Simulation summary

We ran RPBE//rev-vdW-DF2 on the cyclic surface species cyclo[C(CC)CCHCHCH] on the mixed aluminum/nickel-terminated NiAl(110) face (remark: the same calculation in rev-vdW-DF2 missed its lab check) and found that its formation energy (against CH4(g) and H2(g)) is 11.63 eV.
When the reaction SiCl2CH3* → CH3* + SiCl2* on Si-terminated Mo3Si(110) is calculated with optB88-vdW//rev-vdW-DF2 (remark: not checked against measurements), the reaction energy (each species adsorbed separately) is 0.32 eV.